{"compound": "α-cristobalite SiO2(101) with a single-silanol density of 4.9 nm⁻²", "system": "reaction In-O-H* + Zr(NMe2)4 → In-O-Zr(NMe2)3* + HNMe2 (next cycle's ligand exchange; following O-H* + InMe3 → O-InMe2* + CH4 and then O-InMe2* + H2O → O-InMe(OH)* + CH4 and then O-InMe(OH)* + H2O → O-In(OH)2* + CH4; the grafted In is bonded to one O and one OH of the surface), simulation box cross-sectional area: 1.63 nm2", "method": "r2SCAN+rVV10", "remark": "the starting surface has a lower form", "highest occupied level of the slab (after the step, with any gaseous product gone, relative to vacuum) [eV]": -5.17, "lowest unoccupied level of the slab (after the step, with any gaseous product gone, relative to vacuum) [eV]": -1.50, "change in the cell's outward dipole (after the step, with any gaseous product gone, from the surface before the step) [e Å]": 0.95}
{"compound": "amorphous Si3N4 with 4.3 NH2 and 4.3 NH per nm²", "system": "etch step (*N)SiF3 + HCl(g) → *NH + SiClF3(g) (HCl breaking the last Si-N back bond; once the site has reacted with 2 HF; the site also has a dative bond to *NH2), at the Si that starts bonded to F at 1.61, F at 1.61, F at 1.63, N at 1.73 and N at 2.15 Å, whose 1.73 Å bond breaks, 1.16 nm² cell", "method": "r2SCAN+rVV10", "remark": "one patch of a glass that a learned potential made; one site of one small amorphous model; the surface is metastable, as it has a lower form", "highest occupied level of the slab (before the step, relative to vacuum) [eV]": -4.94, "lowest unoccupied level of the slab (before the step, relative to vacuum) [eV]": -0.98}